First-principles data

r2SCAN run on Ba₂Mg₂AgAu₃Zn₂ (C2, No. 5) finished: Ba-site bond length averaged over the 8 nearest neighbours = 3.397 angstrom